| Crystal | Space group | Theory | Plasma energy [eV] | Square root of the mean-square Fermi velocity [×10⁵ m/s] | Interconnect figure of merit ρλ [×10⁻¹⁶ Ω m²] | Smallest principal plasma frequency [eV] | Plasma frequency along the direction where it is highest [eV] | ρ × λ (best axis) [×10⁻¹⁶ Ω m²] |
|---|---|---|---|---|---|---|---|---|
| Hf₂ZrNi₉ | P4/mmm | r²SCAN | 2.35 | 3.92 | 51.8 | 2.34 | 2.36 | 49.3 |